monoclinic TiK2Br4F2 (space group C2/m) was studied in r2SCAN+rVV10, where its nearest-neighbour Ti–F distance equals 1.84 Å, its nearest-neighbour Ti–Br distance equals 2.53 Å and its nearest-neighbour K–F distance equals 2.87 Å.

trigonal MoNaKF6 (space group P-31c) was studied in r2SCAN+U, where its nearest-neighbour Mo–F distance equals 1.97 Å, its nearest-neighbour Na–F distance equals 2.30 Å and its nearest-neighbour K–F distance equals 2.66 Å.

Within r2SCAN+rVV10, monoclinic MgAgCsBr4 (space group P21/m) is found to have a nearest-neighbour Mg–Br distance of 2.46 Å, a nearest-neighbour Ag–Br distance of 2.67 Å and a nearest-neighbour Cs–Br distance of 3.48 Å.

LaMnSb2 (space group P4/nmm) was studied in r2SCAN+rVV10, where its nearest-neighbour Mn–Sb distance equals 2.82 Å, its nearest-neighbour Sb–Sb distance equals 3.08 Å and its nearest-neighbour La–Sb distance equals 3.31 Å.

Within r2SCAN+rVV10, Pa3TeBr7 (space group P3m1) is found to have a nearest-neighbour Pa–Br distance of 2.87 Å and a nearest-neighbour Pa–Te distance of 3.04 Å.

Within r2SCAN, tetragonal GaNi2Ti2Sb (space group I-42d) is found to have a nearest-neighbour Ti–Ni distance of 2.44 Å, a nearest-neighbour Ni–Ga distance of 2.49 Å and a nearest-neighbour Ni–Sb distance of 2.52 Å.

Within r2SCAN+rVV10, monoclinic PaKCs2S4 (space group P2/m) is found to have a nearest-neighbour Pa–S distance of 2.55 Å, a nearest-neighbour K–S distance of 3.11 Å and a nearest-neighbour Cs–S distance of 3.37 Å.

Within r2SCAN, monoclinic SnPb2F8 (space group C2/m) is found to have a nearest-neighbour Sn–F distance of 1.95 Å and a nearest-neighbour Pb–F distance of 2.36 Å.

monoclinic Ni5Co2Hf2 (space group C2/m) was studied in r2SCAN, where its nearest-neighbour Co–Co distance equals 2.30 Å, its nearest-neighbour Co–Ni distance equals 2.34 Å, its nearest-neighbour Ni–Ni distance equals 2.38 Å and its nearest-neighbour Hf–Ni distance equals 2.69 Å.

SrAg3Ni4O12 (space group Im-3) was studied in r2SCAN+U, where its nearest-neighbour Ni–O distance equals 1.95 Å, its nearest-neighbour Ag–O distance equals 2.01 Å and its nearest-neighbour Sr–O distance equals 2.63 Å.

Within r2SCAN+rVV10, orthorhombic CaSr2P4 (space group Fdd2) is found to have a nearest-neighbour P–P distance of 2.23 Å, a nearest-neighbour Ca–P distance of 2.89 Å and a nearest-neighbour Sr–P distance of 3.07 Å.

rhombohedral RhLa7Cl12 (space group R-3) was studied in r2SCAN+rVV10, where its nearest-neighbour La–Rh distance equals 2.82 Å and its nearest-neighbour La–Cl distance equals 2.83 Å.

Within r2SCAN, orthorhombic ZnRh6V5 (space group Immm) is found to have a nearest-neighbour V–Rh distance of 2.51 Å, a nearest-neighbour Rh–Zn distance of 2.55 Å and a nearest-neighbour V–V distance of 2.64 Å.

Within r2SCAN, monoclinic FeCuSe4 (space group P2/m) is found to have a nearest-neighbour Se–Se distance of 2.38 Å, a nearest-neighbour Fe–Se distance of 2.49 Å and a nearest-neighbour Cu–Se distance of 2.54 Å.

tetragonal Bi2Sc2BaO (space group P4/mmm) was studied in r2SCAN+rVV10, where its nearest-neighbour Sc–O distance equals 2.19 Å, its nearest-neighbour Sc–Bi distance equals 3.04 Å and its nearest-neighbour Ba–Bi distance equals 3.65 Å.

monoclinic Y5RbPo8 (space group C2/m) was studied in r2SCAN+rVV10, where its nearest-neighbour Y–Po distance equals 3.09 Å and its nearest-neighbour Rb–Po distance equals 4.05 Å.